DFT results

HSE06 run on Si dangling bond (backed by two O and one Si) with P in place of the Si near the interface of SiO2 on Si(110), 1.4 Å deep in a-SiO2, measured from interface 1 (remark: one site in one model; shallow levels aren't counted) finished: stable charge state throughout the Si band gap = 0.00 e
r2SCAN run on O-vacancy defect near the interface between HfO2 and Si(001), amorphous HfO2 side, 0.3 Å from Si/HfO2 interface 1 at the upper Si(001) face, site with 1 Hf and 2 Si as bonded neighbors (remark: one site in one model; shallow levels aren't counted; the defect moves or rebonds away from this site; a nearby site is lower) finished: stable charge state throughout the Si band gap = 0.00 e
HISS run on O-vacancy defect near the interface between Si4O5N2 and Si(001), 0.3 Å deep in a-Si4O5N2, measured from interface 1 (remark: one site in one model; shallow levels aren't counted) finished: stable charge state throughout the Si band gap = 0.00 e
HSE06 run on O vacancy near the interfaces of HfO2 over SiO2 on Si(001), 2.7 Å into the amorphous SiO2 from interface 2, the first interface of SiO2 with HfO2, at a site bonded to 2 Si (remark: one site in one model; shallow levels aren't counted) finished: stable charge state throughout the Si band gap = 0.00 e
HISS run on Si2=N• dangling bond near the Si3N4/Si(001) interface, 4.2 Å deep in a-Si3N4, measured from interface 2 (remark: one site in one model; shallow levels aren't counted) finished: stable charge state throughout the Si band gap = -1 e